{"compound": "pristine aluminum (111) substrate", "system": "surface Al atom (bonded to 9 Al, and to O of the adsorbate; level with the adsorbate-free surface's top heavy atom; one of 2 alike) beside reacted Mo(CO)6 (split into C6MoO5 (on Al) and O (on Al)), θ = 0.91 nm⁻²", "method": "r2SCAN+rVV10", "remark": "other products may be lower", "shortest Al-Al bond distance [Å]": 2.72, "d_max(Al–Al) [Å]": 2.91, "Al–O(ads) bond length [Å]": 1.81}